{"compound": "YHf₃N₄", "space_group": "Cmmm", "method": "r2SCAN", "magnetic moment [Bohr magnetons per atom]": 0.00}
{"compound": "BaScF₅", "space_group": "C2/c", "method": "r2SCAN", "magnetic moment [Bohr magnetons per atom]": 0.00}
{"compound": "PbTiO4", "space_group": "P2/c", "method": "HSE06", "magnetic moment [Bohr magnetons per atom]": 0.00}
{"compound": "Ag₃BiTe₃", "space_group": "R3̄", "method": "r2SCAN+rVV10", "magnetic moment [Bohr magnetons per atom]": 0.00}
{"compound": "K₂Nb₃Se₆", "space_group": "Amm2", "method": "r2SCAN+rVV10", "magnetic moment [Bohr magnetons per atom]": 0.00}
{"compound": "W₈Cr", "space_group": "I4/mmm", "method": "PBEsol", "magnetic moment [Bohr magnetons per atom]": 0.00}
{"compound": "tetragonal trirutile CrTa₂O₆", "method": "r2SCAN+rVV10", "magnetic moment [Bohr magnetons per atom]": 0.00}
{"compound": "Bi₂FeO₆", "space_group": "P4₂/mnm", "method": "r2SCAN", "magnetic moment [Bohr magnetons per atom]": 0.00}
{"compound": "SrCaSn", "space_group": "Pnma", "method": "r2SCAN+rVV10", "magnetic moment [Bohr magnetons per atom]": 0.00}
{"compound": "AgCd₂GaS₄", "space_group": "P2", "method": "r2SCAN", "magnetic moment [Bohr magnetons per atom]": 0.00}
{"compound": "Gd₁₅Bi₁₆InO₄₈", "space_group": "R3", "method": "r2SCAN", "remark": "the magnetic order is undecided", "magnetic moment [Bohr magnetons per atom]": 0.09}
{"compound": "ScAl26P27", "space_group": "F-43m", "method": "B3LYP", "magnetic moment [Bohr magnetons per atom]": 0.00}